Calculated properties

KSrPtO3 (space group C2/m) by HSE => calculated band gap 0.0 eV
Sr-Cu-Al compound Sr2Cu5Al5 (space group Pmmm) by r²SCAN => calculated band gap 0.0 eV
C6H28As4N2O20Zn4 (space group P-1) by HSE => calculated band gap 5.3 eV
Li3Y3SnS8 (space group R-3m) by HSE => calculated band gap 1.7 eV
rubidium titanium iodide (RbTiI3) (space group C2/m) by HSE => calculated band gap 2.4 eV
SrGe2As2 (space group R-3m) by HSE => calculated band gap 0.1 eV
palladium gold boride (Pd3AuB) (space group C2/m) by r²SCAN => calculated band gap 0.0 eV
Sr-Ag-Ga-Al compound Sr2Ag3GaAl4 (space group P-4m2) by r²SCAN => calculated band gap 0.0 eV
K2YSbTe4 (space group P2/m) by HSE => calculated band gap 1.7 eV
CaAg(SeO3)2 (space group C2/c) by HSE => calculated band gap 1.9 eV
protactinium plutonium nitride (Pa3PuN7) (space group Cmcm) by r²SCAN => calculated band gap 0.5 eV
Y-Ir-In compound Y5Ir4In (space group P4/mmm) by r²SCAN => calculated band gap 0.0 eV